We ran rev-vdW-DF2 on Bi1 Ca4 O4 in #139 and found that its volume per atom is 16.1 Å³ per atom.